DFT results

According to PBEsol, a neutral Cl-on-Ge antisite in a sheet of Y2GeCl2 (45-atom cell, from the pure elements) has a defect formation energy of -1.50 eV.
According to PBEsol, a (10-11)-oriented surface of PdCu2Sn4 in R-3m, No. 166 (7.3-Å-thick slab) has a work function of 4.25 eV.
According to PBEsol, a neutral H interstitial in BaAg10Zn2 in P-1 (26-atom cell) has a density of states within about 0.4 eV of the Fermi level of 0.303 states/eV per atom.
According to PBEsol, a (10-10)-oriented surface of Mg2RuGa in P63/mmc, No. 194 (7.5-Å-thick slab) has a calculated band gap of 0.00 eV.